Simulation summary

Crystal; Space group; Theory; Shear modulus [GPa]; Young's modulus [GPa]
In4As3Se; I-42m, tetragonal; r²SCAN+rVV10; 12; 32
AgHg2AlSe4; I-4; r²SCAN+rVV10; 14; 39
orthorhombic perovskite BaPbO3; -; r2SCAN; 40; 109
YPS; Pnma; r²SCAN+rVV10; 58; 144
MgAl2GeN4; I-42m, tetragonal; r2SCAN; 109; 275
HfTa2AlC2; P6_3/mmc, hexagonal; r2SCAN; 155; 375
Ba3PdCd3; C2/m, monoclinic; r2SCAN; 9; 25
BaSr2(PO4)2; R-3m, rhombohedral; r2SCAN; 44; 115
Gd2Ni2Zn; Immm, orthorhombic; r2SCAN; 32; 86
NbRu2Pt; P4/mmm, tetragonal; r²SCAN+rVV10; 176; 441
CaSiO3-walstromite; -; r²SCAN+rVV10; 46; 117
Ta2W5; R-3m; LDA; 131; 343
Ti6Zn7; R-3m, rhombohedral; r2SCAN; 74; 184
BaGdAgTe3; Cmcm, orthorhombic; r2SCAN; 17; 45
Pd6AuZn; C2/m, monoclinic; r2SCAN; 45; 124
ordered VW0.5Mo0.5; Fm-3m, cubic; r2SCAN; 64; 176